DFT results

## CsHgSb (space group P63/mmc)
LDA results
remark: without LO-TO splitting
highest Γ-point phonon frequency: 131 cm-1

## Sc3SbSeTe5 (space group Cm)
GGA-PBE results
E_f: -1.0 eV/atom